{"formula": "cubic Ni₆BSn₂", "sg": "No. 225", "xc": "hybrid DFT (HSE06)", "density of states within about 0.2 eV of the Fermi energy [states/eV per atom]": 0.397}
{"formula": "Pt2NiCuAl6", "sg": "Cm", "xc": "GAM", "density of states within about 0.2 eV of the Fermi energy [states/eV per atom]": 0.226}
{"formula": "MnNi3", "sg": "I4/mmm", "case": "(100) surface, 5.3 Å film", "xc": "DFT-PBEsol", "density of states within about 0.2 eV of the Fermi energy [states/eV per atom]": 1.386, "spin polarization near EF [%]": -14.99, "largest single-site spin moment (m_max) [μ_B]": 3.673}
{"formula": "tetragonal Mg₄Pd₅Au(110) slab", "sg": "No. 123", "case": "d_slab = 6.8 Å", "xc": "hybrid DFT (HSE06)", "density of states within about 0.2 eV of the Fermi energy [states/eV per atom]": 0.263}
{"formula": "tetragonal MgAgCu₂(100) slab", "sg": "No. 119", "case": "d_slab = 3.8 Å", "xc": "DFT-PBEsol", "density of states within about 0.2 eV of the Fermi energy [states/eV per atom]": 0.408}
{"formula": "tetragonal Fe₆CoPt₂Ni", "sg": "No. 99", "xc": "HSEsol", "density of states within about 0.2 eV of the Fermi energy [states/eV per atom]": 0.365, "spin polarization near EF [%]": -43.50, "largest single-site spin moment (m_max) [μ_B]": 3.507}
{"formula": "RuNi₂Cu₂Al₅", "case": "(110) surface slab, roughly 8 angstroms thick, using the ordered phase's crystallographic axes, outermost aluminum atoms replaced by platinum", "xc": "HSE12s", "density of states within about 0.2 eV of the Fermi energy [states/eV per atom]": 0.400}
{"formula": "TiAuAl", "sg": "I4mm", "case": "(110) surface, 8.3 Å film", "xc": "hybrid DFT (HSE06)", "density of states within about 0.2 eV of the Fermi energy [states/eV per atom]": 0.588}
{"formula": "Ti3Au4", "sg": "I4/mmm", "case": "(100) surface, 8.4 Å film", "xc": "DFT (r2SCAN)", "density of states within about 0.2 eV of the Fermi energy [states/eV per atom]": 0.723, "spin polarization near EF [%]": 2.73, "largest single-site spin moment (m_max) [μ_B]": 1.436}
{"formula": "HfGeTe", "case": "(100) surface slab, approximately 10 Å thick, with Pb on the outermost Ge sites", "xc": "vdW-DF3-opt2", "density of states within about 0.2 eV of the Fermi energy [states/eV per atom]": 0.358}
{"formula": "rhombohedral Co₄Pd₂Ni(11-20) slab", "sg": "No. 160", "case": "d_slab = 5.1 Å", "xc": "DFT-PBEsol", "density of states within about 0.2 eV of the Fermi energy [states/eV per atom]": 1.131, "spin polarization near EF [%]": -70.35, "largest single-site spin moment (m_max) [μ_B]": 2.026}
{"formula": "Sr8MgIn2", "sg": "Immm", "case": "(001) surface, 16.1 Å film", "xc": "DFT (r2SCAN)", "density of states within about 0.2 eV of the Fermi energy [states/eV per atom]": 0.606}
{"formula": "tetragonal PtGaAl₄(110) slab", "sg": "No. 141", "case": "d_slab = 6.3 Å", "xc": "r²SCAN+SOC", "density of states within about 0.2 eV of the Fermi energy [states/eV per atom]": 0.376}
{"formula": "monoclinic PtAg₃(010) slab", "sg": "No. 12", "case": "d_slab = 5.7 Å", "xc": "BEEF-vdW", "density of states within about 0.2 eV of the Fermi energy [states/eV per atom]": 0.270}
{"formula": "monoclinic Pd₂Ag₅(001) slab", "sg": "No. 15", "case": "d_slab = 7.3 Å", "xc": "DFT (r2SCAN)", "remark": "doubtful", "density of states within about 0.2 eV of the Fermi energy [states/eV per atom]": 0.271}
{"formula": "rhombohedral Fe₆Co(0001) slab", "sg": "No. 166", "case": "d_slab = 17.0 Å", "xc": "HISS", "remark": "doubtful: the cells may be in different spin or electronic states, so their differences needn't come from the stated change", "density of states within about 0.2 eV of the Fermi energy [states/eV per atom]": 0.157, "spin polarization near EF [%]": -3.20, "largest single-site spin moment (m_max) [μ_B]": 3.262}